| Formula | Symmetry | System | Functional | Remark | E_f [eV] |
|---|---|---|---|---|---|
| Pt3 Ru5 | Cmm2 | neutral Ru vacancy (V(Ru)) (next to 4 Pt and 8 Ru), Ru-rich environment, 32 atoms per supercell | SOGGA | doubtful: it includes the strain energy of another functional's geometry | 2.05 |